Simulation summary

Calculations on the reaction RuOF4(g) + 3 CH3OH(g) → Ru(s) + 2 CF2O(g) + CO2(g) + 6 H2(g) with r2SCAN+rVV10//rev-vdW-DF2 (remark: this method missed its lab check, putting depositions too far uphill) yield an electronic reaction energy of -0.38 eV, a reaction free energy with each gas at 1 bar (200 °C) of -4.18 eV, a reaction free energy with each gas at 1 bar (300 °C) of -4.72 eV and a reaction free energy with each gas at 1 bar (400 °C) of -5.29 eV.
Calculations on the reaction [C2F3O2]* + Ru(tmm)(CO)3 → [C2F3O2]Ru(tmm)(CO)2* + CO (Ru(tmm)(CO)3 = tricarbonyl(trimethylenemethane)ruthenium) at a full inhibitor layer of CF3COOH (bound by CF3COOH + NH2* → C2O2F3* + NH3; 3.4 per nm²) on a-Si3N4 surface bearing 4.3 NH2 groups and 4.3 NH groups per nm² (1.16 nm² cell, gas at 10 Pa) with transition-state theory on HSE06-D3(BJ)//r2SCAN+rVV10 (remark: not checked against measurements; an unconfirmed saddle; its edge-sharing tetrahedra may be unusually reactive; one patch of a glass that a learned potential made; the slab has a lower form; with estimated vibrations) yield a log10 of the net rate per site in s⁻¹, ignoring competing reactions (150 °C) of -17.2, a log10 of the net rate per site in s⁻¹, ignoring competing reactions (250 °C) of -14.0 and a log10 of the net rate per site in s⁻¹, ignoring competing reactions (350 °C) of -11.7.
With LC-ωPBE, we obtain for an N dangling bond (backed by two Ga and one Al) near the interface of SiO2 on the polar faces of Al0.25Ga0.75N (0.8 Å into the Al0.25Ga0.75N from interface 2, the N face, (000-1), of Al0.25Ga0.75N against SiO2, total charge 0, reaction: N• + H2 → N-H + H) (remark: one path at one site in one model; the start is hardly a minimum; the reactants have a lower arrangement; not checked against measurements) a forward barrier of 0.05 eV and a reaction energy (final less initial state) of -0.84 eV.
With PBEsol (partly with r2SCAN force constants) + T-matrix and Boltzmann transport, we obtain for the W_{Si} defect in diamond cubic Si (space group Fd-3m) (neutral, 2 unpaired electrons) (remark: the same calculation in r2SCAN missed its lab check; leaves out scattering by the defect's spin or reorientation; from a small supercell, whose images affect the defect strongly) a threshold defect concentration (lowering the lattice thermal conductivity at 300 K by 10%) of 1.3e+18 cm⁻³ and a threshold defect concentration (lowering the lattice thermal conductivity at 300 K by 50%) of 3.9e+19 cm⁻³.
With PBEsol, we obtain for Cu ad-cluster of 6 atoms on Rh(111) (unreacted with the surface) (remark: the same calculation in r2SCAN+rVV10 missed its lab check) an energy of the heaped or upright form less the flat-lying form of 0.92 eV.
Calculations on H interstitial in amorphous In-Ga-Zn-O (In:Ga:Zn = 1:3:6) (154-atom sample no. 1) with HSE06 (relaxed in HSE06) + transition-state theory with r2SCAN prefactors (remark: a learned potential made the glass; the activation energy is too high, to judge by measurements) yield a log10 of the defect's diffusivity in cm²/s (charge +1, at 100 °C) of -17.4, a log10 of the defect's diffusivity in cm²/s (charge +1, at 200 °C) of -14.0, a log10 of the defect's diffusivity in cm²/s (charge +1, at 300 °C) of -11.8 and a log10 of the defect's diffusivity in cm²/s (charge +1, at 400 °C) of -10.3.
Calculations on one H2 molecule in B-doped silica glass with B/Si = 4/15 (simulated as Si30B8O72) (at one cell's bottleneck, in a ring of 7 Si, 3 B and 10 O atoms, centred 2.49 Å from the nearest atom of the undisturbed glass, closest contact H to O 2.40 Å) with rev-vdW-DF2 on r2SCAN+rVV10 geometries (remark: not checked against measurements; the glass is a bond-switching model; one of the path's saddles is unconfirmed, so the barrier may be too low) yield a barrier to permeation (highest point of the easiest path through the glass, relative to the free gas) of 0.13 eV and a barrier to diffusion (highest point of the easiest path through the glass, relative to the lowest site) of 0.27 eV.
Calculations on an O atom (neighbours Zn at 1.96 Å (which has 4 O), Zn at 1.97 Å (3 O), Ga at 2.11 Å (5 O), In at 2.19 Å (6 O); 3.38 Å from the defect) at an O vacancy holding one H (charge -1; as H on metal; the missing O was bonded to 1 In, 1 Ga and 2 Zn; nearest metals Ga at 1.9 Å, Zn at 2.1 Å, In at 2.3 Å, Ga at 2.4 Å and Zn at 2.5 Å) in a-InGaZnO4 model prepared by cooling at 270 K/ps with r2SCAN ΔSCF (remark: not checked against measurements; a learned potential made the glass; metals trap two of the electrons, and in HSE06 such forms are almost never as stable as charge +1; without the cell's charged background, about 0.2 eV higher per unit of positive charge) yield a core-level O 1s binding-energy shift (relative to its element's mean in the defect-free film) of 0.03 eV.
With r2SCAN on HSE06 geometries, we obtain for Ga on Al's site in α-Al2O3 (space group R-3c) (charge +1, spin 1/2, about C1 symmetry, nucleus: Al with 6 O at 1.83 to 2.03 Å, 2.03 Å from the atom with the most spin) a quadrupole coupling eQVzz/h of ²⁷Al of 3.40 MHz and a net spin on the atom (in its Voronoi cell) of -0.004 electrons.
Calculations on an O atom (bonded to 3 In; 3.09 Å from the defect) at an O vacancy holding one H (charge +1; as H on metal; the missing O was bonded to 4 In; nearest metals In at 2.0 Å, In at 2.5 Å, In at 2.6 Å, In at 3.0 Å and In at 3.7 Å) in amorphous In2O3 with HSE06 on r2SCAN geometries (remark: such values missed their lab check; a learned potential made the glass) yield a quadrupole coupling C_Q of ¹⁷O of 4.97 MHz.
With LC-ωPBE-D3(BJ)/SMD//B3LYP-D4, we obtain for the aqueous cleavage of the Si-N bond of Si(NH2)2F-NHSiH3 (a cluster model of silicon nitride) by H3PO4 (no further explicit waters, etchant at 1 mol/L, associative path) (remark: this method missed its lab check; probably overstates the barrier, as another protonated group would leave first; ωB97M-V's Si-N barriers are far below those from measured etch rates) a Gibbs energy barrier at 25 °C (largest rise from the reactants or any minimum reached first, even off the path) of 57.9 kJ/mol and a log10 of the Eyring rate per bond in s⁻¹ (25 °C, 1 mol/L of etchant) of 2.6.
With rev-vdW-DF2, we obtain for the breakup of surface-bound CH2CCHC(CH2)OH into an adsorbed CH2CCHC(CH2)O fragment and one hydrogen adatom on the scandium/silicon-terminated (010) face of ScSi (c the shortest axis, b the longest) (remark: this method missed its lab check) an activation barrier from the adsorbed reactant of 0.42 eV and an energy of the transition state relative to the gas-phase reactant of -2.55 eV.
Calculations on the gas-phase dissociation BH2(NHtBu)⁺ → BH(NHtBu)⁺ + H with ωB97M-V//ωB97X-D3(BJ) (remark: not checked against measurements) yield a dissociation energy at 0 K of 1.32 eV.
With rev-vdW-DF2//r2SCAN+rVV10, we obtain for the reaction HBr(g) → HBr(surface, split or whole) on HBr-adsorbed a-HfO2 (2.5 HBr/nm², initially bare surface) (1.20 nm² cell) (remark: not checked against measurements; a rebuilt layer, which a real surface needn't reach; one patch of a glass that a learned potential made) a mean reaction energy (from zero up to this coverage) of -1.85 eV and a mean reaction energy (from 0.8 per nm² up to this coverage) of -1.56 eV.
With RPBE//rev-vdW-DF2, we obtain for the W(110) surface reaction step WCl6(s) + SiH3(s) → WCl5(s) + SiH3Cl(s), with (s) denoting an adsorbed surface species (remark: this method puts whole depositions too far uphill) a reaction energy (each species adsorbed separately) of -2.66 eV.
With PBEsol, we obtain for randomly placed H atoms on N sites in ZrN (space group Fm-3m) (5.8 per 100 lattice sites, or 12% of the N sites) a density of states at the Fermi level of 0.33 states/(eV atom).